First-principles data

With PBEsol, we obtain for K2BiRuO6 (Fm-3m) an atomic volume of 14.6 Å³/atom.

With SCAN, we obtain for BaSrCa2Zn4Ge4 (C2/m) a near-Fermi-level density of states (DOS, window half-width ≈ 0.4 eV) of 0.224 states/eV per atom.

With LDA, we obtain for TaPt2Se3Te3 (Cm) (at 4 GPa) (remark: doubtful: the average over energy may be far from the value at the Fermi level itself, and can even change the other way) a near-Fermi-level density of states (DOS, window half-width ≈ 0.2 eV) of 0.495 states/eV per atom.

With r2SCAN, we obtain for PdAuSb2 (P-3m1) a ΔH_f of -0.24 eV atom⁻¹.

Calculations on RbAgPtF6 (P312) with HSE06 (remark: doubtful: it includes the strain energy of another functional's geometry) yield a ΔH_f of -1.83 eV atom⁻¹.

Calculations on Ca6W2N6O (R-3) with r2SCAN yield a threshold energy for strong absorption (10 per micrometer) of 2.039 eV, a R at 589 nm of 26.55 %, a refractive index at 589 nm of 2.999, a k (589 nm) of 0.582, a refractive index at 193 nm of 1.783 and a k (193 nm) of 1.426.

Calculations on C22H18O2 (P-1) with rVV10 yield a frequency of the lowest Γ-point optical mode (negative values denote imaginary frequencies) of 39.66 cm^-1.

Calculations on Rb2LiRhF6 (Fm-3m) with HSE06 yield a ΔH_f of -2.59 eV atom⁻¹.